crystal  space group  case  measured  functional  result
Tl2In2IClBr2  P4mm  -3.6% uniaxial strain along [110], other dimensions held  -  DFT (PBE)  calculated VBM–CBM gap 1.38 eV
Au2PbP2  Cmcm, no. 63  -  -  r2SCAN meta-GGA  lowest zone-center optical phonon frequency (negative if imaginary) 15.85 cm⁻¹
CoFePt2Ni4  Pmmm, no. 47  -1.6% biaxial strain parallel to (001)  -  EAM (force field)  cell volume per atom 11.5 Å3/atom
Al2O3  R-3, no. 148  -4.5% biaxial strain parallel to (0001)  unstrained Al2O3 (α, R-3c): band gap 8.8 eV (direct)  mBJ  calculated VBM–CBM gap 8.27 eV